methylated amorphous SiO2 (a model of SiOCH), with 2.8 Si-CH3 and 1.4 OH per nm², reaction O-H* + HfCl4 → O-HfCl3* + HCl at a full inhibitor layer of (dimethylamino)trimethylsilane (bound by SiMe3(NMe2) + H* → SiC3H9* + C2H7N; 0.7 per nm²), 1.45 nm² cell by r2SCAN+rVV10 (remark: one patch of a glass that a learned potential made; the slab may have a lower form) -> reacting H-Cl distance at the transition state 1.43 angstrom, reacting Hf-O distance at the transition state 2.02 angstrom, reacting O-H distance at the transition state 1.40 angstrom, reacting Hf-Cl distance at the transition state 2.79 angstrom
amorphous HfO2 with 6.7 OH per nm², reaction O-H* + MoO2Cl2 → O-MoO2Cl* + HCl at a full inhibitor layer of butylphosphonic acid (bound by BuPO3H2 + OH* → PC4H10O3* + H2O; 3.3 per nm²), less one molecule per cell,, 1.19 nm² cell by r2SCAN+rVV10 (remark: one patch of a glass that a learned potential made) -> reacting H-Cl distance at the transition state 1.40 angstrom, reacting Mo-O distance at the transition state 2.02 angstrom, reacting O-H distance at the transition state 1.49 angstrom, reacting Mo-Cl distance at the transition state 2.97 angstrom